| Crystal | Symmetry | observed | Functional | Result |
|---|---|---|---|---|
| tetragonal Mg5SiSb2 | I-4m2, #119 | - | r2SCAN+rVV10 | net magnetic moment μ 0.0 μ_B/atom |
| Sr3Pt17Au5 | C2/m | - | DFT (PBEsol) | computed energy gap 0.0 eV |
| α-LiNH2 | I-4 | density 1.18 g/cm³ (given as specific gravity) | HSE06 hybrid DFT | computed smallest valence-to-conduction band separation at the same k-point 5.00 eV; volumetric mass density 1.20 g/cm³; formation energy with respect to competing phases -80 meV atom⁻¹ |
| monoclinic KB2H7 | C2, #5 | - | r2SCAN meta-GGA | ε_∞ (r2SCAN) 2.21 |
| rhombohedral LuOCl | R-3m, #166 | - | HSE06 hybrid DFT | computed energy gap 6.1 eV |
| tetragonal AuKCl2 | I4/mcm, #140 | - | r2SCAN meta-GGA | heat of formation -1.3 eV per atom |
| ErTi2Ga4 | I4/mmm | - | DFT (PBE) | shear modulus 59 GPa; E-modulus 147 GPa |
| MnP-type FeS | Pnma, #62 | FeS (phase not stated): formation enthalpy -95.06 kJ/mol (298 K) | r2SCAN+rVV10 | heat of formation -0.5 eV per atom |